Calculated properties

At the r2SCAN+D3(BJ) level, Bi3S3O2 [No. 139] (remark: without LO-TO splitting) shows a highest optical phonon frequency at Γ of 531 cm⁻¹. According to DFT-r2SCAN, AgPN2 [No. 122] (at 12 GPa) has a calculated band-gap energy of 2.58 eV. According to HSE06+D3(BJ), TiMo2Se6 [No. 156] (biaxial ε∥ = -1.5%, (0001) plane) has a DOS near EF (about ±0.2 eV) of 0.083 states/eV per atom, a total energy per atom referenced to zero strain of 6.533 meV per atom and a direction-averaged in-plane stress σip (positive for tension) of -3.726 GPa. At the MACE-MPA-0 (machine-learned potential) level, MgMo4AlC2 [No. 187] (remark: without LO-TO splitting) shows a highest optical phonon frequency at Γ of 404 cm⁻¹. At the DFT (LDA) level, TlMgBiBr6 [No. 149] shows a second-order elastic constant C13 of 16.97 GPa, a second-order elastic constant C33 of 21.18 GPa, a second-order elastic constant C44 of 9.11 GPa, a ν (Hill average) of 0.366, a polycrystalline longitudinal sound velocity of 2.433 km s⁻¹ and a shear sound speed (polycrystalline) of 1.119 km s⁻¹. At the HSE06+D3(BJ) level, TiSSe [No. 164] shows a calculated band-gap energy of 0.00 eV. At the DFT-r2SCAN level, Ti3MnFe2 [No. 123] (at 4 GPa) shows a net spin moment of 0.10 μB/atom. According to optPBE-vdW, TiMoNi [No. 69] (remark: doubtful: it includes the strain energy of another functional's geometry) has a ΔEf of -0.18 eV per atom. At the PET-OMat-S (machine-learned potential) level, Sr2HfS4 [No. 139] shows a ΔEf of -1.83 eV per atom. At the DFT-r2SCAN level, C11b Zr2Pd (sheared by +4.5% between the [110] and [001] axes) (remark: without LO-TO splitting) shows a highest optical phonon frequency at Γ of 231 cm⁻¹. At the DFT-PBEsol level, rubidium monogermanide (RbGe) [No. 189] shows a lowest Γ-point phonon frequency excluding acoustic modes (imaginary reported as negative) of 20.11 cm⁻¹. According to HSEsol, Zn2Sc6O [Fm-3m] (remark: without LO-TO splitting) has a highest optical phonon frequency at Γ of 450 cm⁻¹. At the GW (G0W0 from PBEsol) level, ZnO [P42/mnm] shows a calculated band-gap energy of 2.18 eV. Measurements on ZnO (P63mc) find a band gap of 3.2 eV (300 K). At the DFT-HSE06 level, Tl2AlH5 [No. 123] shows a lowest Γ-point phonon frequency excluding acoustic modes (imaginary reported as negative) of -113.0 cm⁻¹. According to DFT-PBEsol, MgRuO4F [No. 12] has a mass density of 3.214 g/cm^3, a mean nearest-neighbor separation of 1.777 Å, a unit-cell parameter b of 7.033 Å, a c-axis lattice parameter of 8.399 Å, a lattice parameter β (conventional cell) of 119.6 deg and an average Mg-site bond length (6 nearest neighbors) of 2.048 Å. At the N12 level, In2PSb [R3m] shows a second-order elastic constant C44 of 23.10 GPa, a ν (Hill average) of 0.286, a HV (empirical estimate) of 3.836 GPa, a polycrystalline longitudinal sound velocity of 3.979 km s⁻¹, a shear sound speed (polycrystalline) of 2.178 km s⁻¹ and a Debye temperature derived from elastic moduli of 233.6 K. According to DFT-HSE06, SrAg2GaSn [No. 107] has a calculated band-gap energy of 0.00 eV. According to DFT-r2SCAN, NbAg4 [No. 87] ((001) plane strained biaxially by -3%, remaining dimensions unchanged) has a DOS near EF (about ±0.2 eV) of 0.803 states/eV per atom, a total energy per atom referenced to zero strain of 28.51 meV per atom and a direction-averaged in-plane stress σip (positive for tension) of -9.753 GPa. At the SevenNet-l3i5 (machine-learned potential) level, RuAl2 [No. 225] shows a lowest Γ-point phonon frequency excluding acoustic modes (imaginary reported as negative) of 240.7 cm⁻¹. According to DFT-PBEsol, cobalt metaborate (CoB2O4) [No. 15] (remark: not the ground state) has a maximum local spin moment of 2.563 μ_B. At the DFT-PBEsol level, Sr4TeS3 [Pm-3m] shows an incompressibility of 47 GPa. According to r2SCAN+rVV10, Hf2ZrS4Se2 [No. 8] has a calculated band-gap energy of 1.09 eV. At the PET-MAD-S 1.6 (machine-learned potential) level, Fr5CuO2Te [No. 123] (biaxial ε∥ = -3%, (110) plane) shows a lowest Γ-point phonon frequency excluding acoustic modes (imaginary reported as negative) of 18.68 cm⁻¹. According to MS1, Mg6TiO8 [Fm-3m] (+1.5% uniaxial strain along [001], other dimensions held) has a total energy per atom referenced to zero strain of 1.502 meV per atom and an applied uniaxial stress (σ > 0 for tension) of 3.491 GPa. At the AM05 level, NbCr2C2 [R-3m] (+1.5% uniaxial strain along [1-100]) shows a DOS near EF (about ±0.2 eV) of 0.935 states/eV per atom, a total energy per atom referenced to zero strain of 2.673 meV per atom and an applied uniaxial stress (σ > 0 for tension) of 5.412 GPa. At the DFT-r2SCAN level, BeZn4S3Te2 [No. 160] ((10-10) plane strained biaxially by +2%, remaining dimensions unchanged) shows a total energy per atom referenced to zero strain of 8.132 meV per atom and a direction-averaged in-plane stress σip (positive for tension) of 2.815 GPa. At the MACE-MPA-0 (machine-learned potential) level, ordered Ta0.5Nb0.5C [No. 187] shows a G_VRH of 77.41 GPa, an aggregate Young's modulus Y (VRH) of 212.9 GPa, a second-order elastic constant C11 of 392.4 GPa, a second-order elastic constant C12 of 328.2 GPa, a second-order elastic constant C13 of 146.2 GPa and a second-order elastic constant C33 of 537.0 GPa. At the DFT-HSE06 level, A15 wolfram ((110) plane strained biaxially by +2.4%, remaining dimensions unchanged) shows a lowest Γ-point phonon frequency excluding acoustic modes (imaginary reported as negative) of 87.84 cm⁻¹. According to DD-RSH-CAM, HOF [No. 19] (at 4 GPa) has a calculated minimum direct band gap of 11.50 eV. At the mBEEF level, HfSbBi [No. 129] shows a DOS near EF (about ±0.4 eV) of 0.323 states/eV per atom. At the vdW-DF-C09 level, MgCd2S3 [I-4m2] (+1.5% uniaxial strain along [001]) shows a volume of 24.0 A^3/atom. At the SevenNet-0 (machine-learned potential) level, VNi6Bi [No. 123] (biaxial ε∥ = -2%, (001) plane) shows a volume of 12.3 A^3/atom.